DFT results

Mg5Pd4Al [P4/mmm]; r2SCAN; Pd 4d PDOS per atom integrated over occupied states 9.7; centre of gravity of the occupied Pd 4d states with respect to the Fermi energy -3.27 eV; Al 3p PDOS per atom integrated over occupied states 2.9; centre of gravity of the occupied Al 3p states with respect to the Fermi energy -3.08 eV
NbAlB4 [Immm]; r2SCAN; Nb 4d PDOS per atom integrated over occupied states 4.2; centre of gravity of the occupied Nb 4d states with respect to the Fermi energy -4.02 eV; Al 3p PDOS per atom integrated over occupied states 1.4; centre of gravity of the occupied Al 3p states with respect to the Fermi energy -8.10 eV; B 2p PDOS per atom integrated over occupied states 2.6; centre of gravity of the occupied B 2p states with respect to the Fermi energy -5.78 eV
SnRuSe [P2₁/c]; r2SCAN; Se 4p PDOS per atom integrated over occupied states 4.2; centre of gravity of the occupied Se 4p states with respect to the Fermi energy -4.17 eV
La₁₂Co₂Ir₅ [C2/m]; r2SCAN; La 5d PDOS per atom integrated over occupied states 2.2; centre of gravity of the occupied La 5d states with respect to the Fermi energy -2.01 eV; La 4f PDOS per atom integrated over occupied states 0.2; centre of gravity of the occupied La 4f states with respect to the Fermi energy -1.94 eV; Co 3d PDOS per atom integrated over occupied states 8.0; centre of gravity of the occupied Co 3d states with respect to the Fermi energy -1.60 eV
Sr₂CaZn [I4/mmm]; r2SCAN; Zn 3d PDOS per atom integrated over occupied states 10; centre of gravity of the occupied Zn 3d states with respect to the Fermi energy -7.13 eV
C2H6N4S2 [C2/c]; r2SCAN+rVV10; C 2p PDOS per atom integrated over occupied states 2.0; normalized first moment of the occupied C 2p projected density of states about the VBM -6.21 eV; H 1s PDOS per atom integrated over occupied states 0.5; normalized first moment of the occupied H 1s projected density of states about the VBM -8.19 eV; N 2p PDOS per atom integrated over occupied states 3.8; normalized first moment of the occupied N 2p projected density of states about the VBM -6.10 eV
CuPdRh₂O₆ [Cmmm]; r2SCAN+U; O 2p PDOS per atom integrated over occupied states 4.9; centre of gravity of the occupied O 2p states with respect to the Fermi energy -4.33 eV
Zr₃NbZn₂ [P4/mmm]; r2SCAN; Zr 4d PDOS per atom integrated over occupied states 3.3; centre of gravity of the occupied Zr 4d states with respect to the Fermi energy -1.46 eV; Nb 4d PDOS per atom integrated over occupied states 4.4; centre of gravity of the occupied Nb 4d states with respect to the Fermi energy -1.26 eV; Zn 3d PDOS per atom integrated over occupied states 9.9; centre of gravity of the occupied Zn 3d states with respect to the Fermi energy -7.15 eV
Sr₄CaH₁₀ [R-3m]; r2SCAN; H 1s PDOS per atom integrated over occupied states 1.7; normalized first moment of the occupied H 1s projected density of states about the VBM -2.56 eV
La₃MnCo₈ [R3m]; r2SCAN; Co 3d PDOS per atom integrated over occupied states 7.8; centre of gravity of the occupied Co 3d states with respect to the Fermi energy -2.32 eV
NdRuSi [P4/nmm]; r2SCAN; Nd 5d PDOS per atom integrated over occupied states 2.2; centre of gravity of the occupied Nd 5d states with respect to the Fermi energy -1.96 eV; Ru 4d PDOS per atom integrated over occupied states 7.5; centre of gravity of the occupied Ru 4d states with respect to the Fermi energy -2.50 eV; Si 3p PDOS per atom integrated over occupied states 2.8; centre of gravity of the occupied Si 3p states with respect to the Fermi energy -3.09 eV
Sr₃Mg₄Pd₄ [Immm]; r2SCAN; Pd 4d PDOS per atom integrated over occupied states 9.7; centre of gravity of the occupied Pd 4d states with respect to the Fermi energy -2.91 eV
Ga₃O₃N [Pm]; r2SCAN; N 2p PDOS per atom integrated over occupied states 4.4; normalized first moment of the occupied N 2p projected density of states about the VBM -2.02 eV
Sr₂BiSbS₅ [Cmc2₁]; r2SCAN+rVV10; Bi 6s PDOS per atom integrated over occupied states 2.0; normalized first moment of the occupied Bi 6s projected density of states about the VBM -11.12 eV; Bi 6p PDOS per atom integrated over occupied states 2.2; Sb 5s PDOS per atom integrated over occupied states 1.9; normalized first moment of the occupied Sb 5s projected density of states about the VBM -8.86 eV; Sb 5p PDOS per atom integrated over occupied states 2.4
EuOsO₄ [P-1]; r2SCAN; Eu 5d PDOS per atom integrated over occupied states 1.0; centre of gravity of the occupied Eu 5d states with respect to the Fermi energy -4.25 eV; Eu 4f PDOS per atom integrated over occupied states 6.3; centre of gravity of the occupied Eu 4f states with respect to the Fermi energy -1.10 eV; Os 5d PDOS per atom integrated over occupied states 5.3; centre of gravity of the occupied Os 5d states with respect to the Fermi energy -4.71 eV
Li4Ni3Fe3Sn2O16 [Cm]; r2SCAN+U; Sn 5p PDOS per atom integrated over occupied states 0.9; normalized first moment of the occupied Sn 5p projected density of states about the VBM -4.71 eV; O 2p PDOS per atom integrated over occupied states 5.1; normalized first moment of the occupied O 2p projected density of states about the VBM -3.33 eV